First-principles data

Calculations on the reaction Cu(dmap)2* → Cu(dmap)* + dmap* on Al-terminated θ-CuAl2(001) precovered with 10.9 O per nm² (1.83 nm² cell, dmap: 1-dimethylamino-2-propoxide) with rev-vdW-DF2 (remark: the layer has a lower arrangement that the search missed; the surface itself rearranges; the layer rearranges into a higher form than its reference, and a lower one may exist) yield a dTS(Cu-O), breaking bond of 3.32 Å, a magnitude of the imaginary frequency at the transition state in the rigid-slab approximation of 43 cm^-1, a net QTAIM charge on the adsorbate in the transition state of -2.13 e and a ZPE(TS) − ZPE(reactant state) of 0.03 eV.